Computed values

DFT (PBE) run on Al₂SSe, sheet finished: mean distance to the nearest neighbour = 2.399 Å, height between the outermost atoms = 4.822 Å, lattice constant a = 3.677 Å, mean distance from the Al site to its 4 nearest neighbours = 2.448 Å